formula  symmetry  case  observed  theory  remark  result
MnFeNi6  No. 123  -  -  PBE  -  volume 11 Å3/atom
GeBi2Te4  -  ultrathin sheet, +1% in-plane uniaxial strain perpendicular to the shortest lattice vector, other dimensions fixed  -  PET-OMAD-S (machine-learned potential)  -  strain energy 0.381 meV atom⁻¹; uniaxial stress (tension positive) 0.545 N/m
B31 nickel monosilicide  -  -2% equibiaxial strain in (010)  -  PBEsol  doubtful: the k-mesh, or the interpolation on it, may be too coarse  D(E) averaged from about 0.2 eV below to about 0.2 eV above EF 0.235 states/eV per atom
Zn2GaAl3O8  No. 8  -  -  PBE  -  shortest Ga–neighbor distance in the first coordination shell 1.834 Å; longest Ga–X distance (X = first-shell neighbor) 2.070 Å
anatase (titania)  -  -  smallest direct gap = 3.5 eV (anatase)  GFN1-xTB (tight binding)  -  calculated direct band gap 1.776 eV
BST50  No. 8  -  -  PET-OMat-S (machine-learned potential)  -  volume 13 Å3/atom
GaAl2BN4  No. 82  -  -  PBE0@PBE  -  calculated bandgap energy 5.0 eV
Cu2SnBi  No. 187  -  -  revPBE  -  calculated bandgap energy 0.0 eV
GaInAsSb  P3m1  -  -  LDA  -  K0 58 GPa
Ga2AlAs3  No. 119  -  -  GFN1-xTB (tight binding)  -  K0 59 GPa
GaAgTe2  No. 113  -  -  LAK  -  D(E) averaged from about 0.2 eV below to about 0.2 eV above EF 0.235 states/eV per atom
ordered Hf0.5Ti0.5O2  No. 125  -0.8% equibiaxial strain in (001)  -  PBEsol  -  volume 10 Å3/atom
ZnSnF6  Pm  +1% biaxial strain in the (100) plane  -  r2SCAN+D3(BJ)-ATM  -  CBM effective mass 0.50 m_e
NbSiC2  R3m  -  -  PET-OMat-S (machine-learned potential)  -  K0 184 GPa
BaInAs  P3m1  on the lattice of SrInAs  -  HSE06@PBE  -  calculated bandgap energy 0.4 eV
δ-MgB2H8  -  -  -  HSE06@PBE  -  calculated bandgap energy 6.6 eV